At the PBE level, Fe$_{2}$KAs$_{2}$ (space group I4/mmm) shows a magnetization M of 0.00 μ_B/atom.
At the r2SCAN level, La4Mg4Pb5 (space group I4/mmm) shows a mass density of 6.88 g/cm^3, an atomization energy per atom of 3.38 eV atom⁻¹ and an electronic DOS g(E$_{F}$) of 0.24 per eV per atom.
According to HSE06, CuLiSe (space group P4/nmm) has a theoretical minimum vertical gap between the valence and conduction bands of 2.01 eV.
According to PBE, FeLaSb$_{2}$ (space group P4/nmm) has a largest atom-resolved magnetic moment of 2.40 Bohr magnetons, a magnetisation μ$_{0M}$ of 0.00 T, a Fermi-level spin polarization magnitude of 0.0 % and an energy change from FM to the most stable non-FM ordering of -36 meV per magnetic atom.